First-principles data

Fe₃Pt₂Pd [P4/mmm] was studied in PET-OMat-S (machine-learned potential), where its bulk modulus equals 121 GPa.